Computed values

Q: What does DFT (r2SCAN) give for an extra Ru atom in amorphous Ta2O5 (charge +2, Fermi level at mid-gap, mean over cells' lowest sites) (remark: not checked against measurements; a learned potential made the glass)?
A: The solution energy with bulk ruthenium as the reference state is 1.13 eV and the E_sol (ref. free Ru atom) is -5.15 eV.

Task: estimate the r2SCAN ΔSCF on r2SCAN+rVV10 geometries result for a surface Zr atom (bonded to 5 O, and to 2 F of the adsorbate; 0.8 Å below the adsorbate-free surface's top heavy atom) beside reacted ClF3 (split into ClF (on O and Zr) and 2 × F (on Zr)) on clean monoclinic ZrO2(-111) surface (coverage = 0.75/nm2) (remark: its lab check passed, but had no case like this; its calibration, in a metal, may not carry over; other products may be lower; less sure for a transition metal in a compound).
Answer: Zr 3d5/2 XPS binding energy referred to the vacuum level of the surface before adsorption and calibrated to a single measured peak 186.94 eV

Task: estimate the rev-vdW-DF2 result for an ordered monolayer of the amine C12H27N (R-NH2 → RNH2*, R = dodecyl) on bare Cu2O(111) (3.23 molecules per nm², 1 per cell) (remark: this kind of calculation missed its lab check; such changes were mostly too negative; a non-stoichiometric surface may be more stable; includes a rearrangement of the surface).
Answer: WF shift vs. uncoated substrate (flat-band vacuum-level step) -2.45 eV

Task: estimate the HSE06 on r2SCAN geometries result for an O atom (bonded to 2 In and 1 Ga at 1.86 to 2.15 Å) in amorphous oxide with a metal composition of In:Ga:Zn = 3:1:2 (sample 5, generated by quenching, no defect introduced) (remark: such values missed their lab check; a learned potential made the glass).
Answer: nuclear quadrupole coupling constant C_Q of ¹⁷O 5.89 MHz

Q: What does r2SCAN + Kubo-Greenwood on PBEsol geometries give for chemical (antisite) disorder in pentatitanium trisilicide (space group P63/mcm) (long-range order parameter S = 0.76, with 1 fully ordered and 0 fully disordered, static lattice, directionally averaged) (remark: not checked against measurements; the host has few or slow carriers, so it may be off severalfold)?
A: The residual electrical resistivity is 203 μΩ-cm.

Q: What does CCSD(T)//ωB97X-D3(BJ) give for the metathesis reaction RhCl(CO)2 + AlH3 → RhH(CO)2 + AlH2Cl in the gas phase (remark: not checked against measurements; its basis overbinds saddles with such heavy atoms, so the barrier is probably too low)?
A: The singlet TS enthalpy at 298 K with respect to the isolated reactants (step 2 of 2) is -204.1 kJ mol⁻¹.

Task: estimate the PBEsol on HSE06 geometries result for an O vacancy with added H (charge +3; 1.9 Å into the amorphous Al2O3 from the interface; nearest its centre are H at 0.0 Å, O at 1.0 Å and O at 1.9 Å) in a stack of a-Al2O3-coated a-SiO2 (remark: atoms' shifts narrowly missed their lab check; one small model of the interface; includes a wider rearrangement of the stack; atoms move off their sites; the passivant doesn't stay bonded at the defect).
Answer: defect-induced O 1s core-level binding-energy shift without final-state effects, for an individual atom 1.0 Å from the defect centre 2.39 eV, defect-induced O 1s core-level binding-energy shift without final-state effects, for an individual atom 1.9 Å from the defect centre 1.20 eV, defect-induced Si 2p core-level binding-energy shift without final-state effects, for an individual atom 2.3 Å from the defect centre 2.20 eV, defect-induced initial-state Al 2p binding-energy shift for one atom 2.6 Å from the defect center (lower-valued of 2 site types at that distance) 0.77 eV, initial-state Al 2p BE shift due to the defect for the atom with the higher of 2 distinct values 2.6 Å from its center 0.87 eV and defect-induced O 1s core-level binding-energy shift without final-state effects, for an individual atom 2.7 Å from the defect centre 0.20 eV

Q: What does scalar-relativistic Hartree-Fock give for the Zn + Pd system (two neutral atoms in free space) (lowest-energy electronic solution found, vs. two non-interacting atoms) (remark: not checked against measurements)?
A: The interatomic potential energy U(r) at r = 1.3 Å is 39.70 eV, the interatomic potential energy U(r) at r = 1.4 Å is 24.94 eV, the interatomic potential energy U(r) at r = 1.5 Å is 15.57 eV, the interatomic potential energy U(r) at r = 1.6 Å is 9.608 eV, the interatomic potential energy U(r) at r = 1.8 Å is 3.395 eV and the interatomic potential energy U(r) at r = 2 Å is 0.930 eV.

Q: What does harmonic transition-state theory on rev-vdW-DF2 give for the reaction cyclo[CH(SiCl3)CHCHCHCH]* → cyclo[CH(SiCl2)CHCHCHCH]* + Cl* on Si-terminated PtSi(011) (axes b < a < c) (remark: this method missed its lab check on barriers)?
A: The log10(k_f/s⁻¹) at 200 °C is 1.8, the log10(k_f/s⁻¹) at 300 °C is 3.8, the log10(k_f/s⁻¹) at 400 °C is 5.2, the lg(k_rev/s⁻¹) at 300 °C, site-normalised, unit coverages is -4.8 and the log10 of the reaction probability per incident gas molecule at 300 °C is 0.0.

Q: What does rev-vdW-DF2 on r2SCAN+rVV10 geometries give for a single NH3 molecule on freestanding graphene with a pore formed by removing one six-carbon ring and substituting O for the 6 edge atoms (remark: r2SCAN+rVV10 missed its lab check on the few such cases measured; partly strain, at r2SCAN+rVV10's lattice constant)?
A: The permeation transition-state energy relative to the gas phase is 0.321 eV and the activation energy for permeation from the physisorbed state is 0.52 eV.

Task: estimate the r2SCAN+rVV10 result for monoclinic ZrO2 (P21/c) alloyed with Ge at 9.38% of the metal sites (unstressed, disorder represented by a single Zr29Ge3O64 quasirandom cell) (remark: the monoclinic phase is strongly distorted).
Answer: average clamped static dielectric constant 19.9, minimum principal value of the static relative permittivity tensor at fixed strain 16.9, middle eigenvalue of the static dielectric tensor at fixed strain 20.4 and largest eigenvalue of the static dielectric tensor at fixed strain 22.4

Q: What does r2SCAN+rVV10 give for Ti-alloyed polar Pca2₁ HfO2 with Ti on 6.25% of cation sites (+1% biaxial strain relative to the polar phase's (111) plane, lowest-energy orientation for this phase, one Hf30Ti2O64 SQS cell) (remark: not checked against measurements)?
A: The relative energy with respect to the ferroelectric Pca2_1 film is 0.0 meV per formula unit.

Q: What does LAK on r2SCAN geometries give for a Ga atom (bonded to 4 O at 1.84 to 1.90 Å) in amorphous oxide with a metal composition of In:Ga:Zn = 1:2:1 (sample 3, generated by quenching, no defect introduced) (remark: such values missed their lab check; a learned potential made the glass)?
A: The quadrupole interaction constant C_Q of the ⁷¹Ga nucleus is 18.8 MHz.

Task: estimate the B2GP-PLYP-D3(BJ)//ωB97X-D3(BJ) result for the gas-phase ion-pair formation e⁻ + GeHMe → GeMe⁺ + H⁻ + e⁻ (remark: not checked against measurements).
Answer: thermodynamic energy threshold E_thr at 0 K 9.26 eV

Q: What does r2SCAN+rVV10 give for the reaction O-H* + MoCl5 → O-MoCl4* + HCl at a full inhibitor layer of trimethoxy(phenyl)silane (bound by SiPh(OMe)3 + H* → SiC8H11O2* + CH4O; 2.1 per nm²) on OH-terminated amorphous SiO2 (4.1 OH nm⁻²) (1.45 nm² surface unit cell) (remark: an unconfirmed saddle; one patch of a glass that a learned potential made; the slab has a lower form)?
A: The TS bond length of the reacting H–Cl pair is 1.33 Å, the TS bond length of the reacting Mo–O pair is 1.88 Å, the transition-state O···H separation, minimum of 3 reacting pairs is 0.96 Å, the transition-state O···H separation, maximum of 3 reacting pairs is 1.97 Å and the TS bond length of the reacting Mo–Cl pair is 2.74 Å.

Task: estimate the ωB97X-D3(BJ) result for the transition state of the gas-phase reaction Ru(C2H5)Cp(CO)2 + cyclo[NHSiH2NHSiH2] → Ru(cyclo[NSiH2NHSiH2])Cp(CO)2 + C2H6 (singlet path; second reactant: a molecular model of a silazane ring of two Si; surface modeled: silicon nitride).
Answer: unsigned imaginary frequency ν_i 1269 cm-1, length of the additional Ru-H bond between the two reactants 1.79 Å, Ru-H MBO (additional reactant–reactant bond) 0.25 and Hirshfeld charge of the first reactant fragment 0.19 e